Calculated properties

one-shot HSE06 on r2SCAN+rVV10 orbitals and geometries run on freestanding (0001)-oriented film of wurtzite ZnO (P63mc, 7 cation layers thick), 2×2 cell, with 2 × (OH⁻ added on the positive face and H⁺ added on the negative face), doped with 1 In for Zn and 1 N for O per 36 Å² cell, dopants in the outermost cation layer at the polarization's positive face (remark: not checked against measurements) finished: solution energy (taking up bixbyite In2O3 and NH3 and giving off wurtzite ZnO and H2O) = 1.170 eV per In